trisilylamine adsorbed on Si(111), with one CH3 on each top Si atom, molecular adsorption, coverage 0.87 nm⁻² / RPBE-D3//r2SCAN+rVV10 (remark: not checked against measurements) / E_ads (negative for stable adsorption): -0.37 eV
cubic strontium titanate (Pm-3m), Ni interstitial (Niᵢ) / r2SCAN with HSE06 band edges (remark: a lower state may be missing) / ZPL position for electron capture by a center of charge +3: 2.44 eV / Franck-Condon shift dFC for capture of an electron by a center of charge +3: 0.80 eV / mean phonon energy ħω for electron capture at q = +3: 79 meV / lower limit on the Huang–Rhys factor for electron capture by a center of charge +3: 10.1 / classical activation energy for non-radiative electron capture by a centre of charge +3: 0.84 eV / emission FWHM at room temperature for electron capture in charge state +3: 0.62 eV
gaseous MoOCl(OH)⁻, doublet, anion of: chloro(hydroxo)oxomolybdenum / PBE0-D3(BJ)//ωB97X-D3(BJ) / electronic energy difference E(quartet) − E(doublet): 0.21 eV
SnO₂ (tetragonal, P42/mnm) with 1.04% Cl occupancy of the O site (5.7×10²⁰ cm⁻³), ordered neutral dopants, lattice constants fixed at pristine r2SCAN values, dopant site symmetry mm2, SOC neglected / r2SCAN (remark: not checked against measurements; another form is close in energy, and other methods may prefer it) / ΔEV on doping (host-core aligned): -0.014 eV / remaining spectral weight at the top of the valence band: 97 % / VBM weight on Cl: 0.3 % / change in CBM energy due to doping, with the host atom cores as reference: -0.017 eV / spectral weight PKm(k) of the conduction band edge state: 99 % / Cl share of the CB edge: 0.5 %
reaction Ti(CH3CH(CH3)OH)(CH3CH(CH3)O)(NH2)* → Ti(CH3CH(CH3)O)(NH2)* + CH3CH(CH3)OH* on N/Ti-terminated TiN(100) / harmonic transition-state theory on RPBE//rev-vdW-DF2 / log10(kf/s⁻¹) at 200 °C: 8.7 / log10(kf/s⁻¹) at 300 °C: 9.5 / log10(kf/s⁻¹) at 400 °C: 10.0 / log10 of the backward rate constant in site⁻¹ s⁻¹ at 300 °C and unit coverages: 9.6
an O vacancy with added F near the interface of amorphous SiO2 on amorphous InGaZnO4 (model 2), 0.5 Å into the amorphous SiO2 from interface 2 / HISS (remark: one site in one model; shallow levels aren't counted; includes a wider rearrangement of the stack) / Fermi-level-independent charge state in the band gap of amorphous InGaZnO₄: 1 e
Ga-Zn-O in the amorphous phase (Ga:Zn at. ratio 1:5), Zn atom (neighbours O at 1.92, 1.97, 2.00 and 2.00 Å; nearest metal Ga at 3.08 Å; 4.64 Å from the defect) at an O vacancy (charge +1; the missing O was bonded to 1 Ga and 2 Zn; nearest metals Ga at 1.8 Å, Zn at 1.9 Å, Zn at 2.6 Å, Zn at 2.8 Å and Zn at 2.9 Å) / LAK on r2SCAN geometries (remark: not checked against measurements; a learned potential made the glass; the isotropic part lacks core polarization; this form is never the stable one in HSE06) / ⁶⁷Zn isotropic hyperfine parameter A_iso: 12.0 MHz / ⁶⁷Zn HFC tensor principal value of least magnitude: 11.2 MHz / intermediate-magnitude principal component of the zinc-67 hyperfine interaction: 11.5 MHz / ⁶⁷Zn hyperfine tensor eigenvalue of greatest magnitude: 13.4 MHz
TiO₂ with an amorphous structure, one He atom, most favorable site in one cell, center to nearest glass atom 2.41 Å before insertion, shortest contact after insertion 2.46 Å for He–O / r2SCAN on r2SCAN+rVV10 geometries (remark: not checked against measurements; a learned potential made the glass) / energy of solution from the gas phase (negative if energetically favourable): 0.19 eV